Q: What does r2SCAN+rVV10 on r2SCAN geometries give for an extra iridium atom in H-free silicon oxycarbide glass containing 9% C (charge state 0, averaged over cells) (remark: not checked against measurements; the glass is a bond-switching model)?
A: The diffusion barrier for 10 Å of travel starting at the global-minimum site is 2.54 eV.